* LiTiPdIn [F-43m]: PET-OMAD-S (machine-learned potential) formation energy -0.48 eV/atom
* Y₃Si₂N₃O₄ [No. 119]: MACE-MPA-0 (machine-learned potential) formation energy -2.34 eV/atom